Simulation summary

We ran vdW-DF-cx on NbHSe2 [R3m] and found that its net magnetic moment is 0.00 μB/atom.
We ran r²SCAN+U on gillespite-type SrCrSi4O10 (remark: the magnetic order is undecided) and found that its net magnetic moment is 0.00 μB/atom.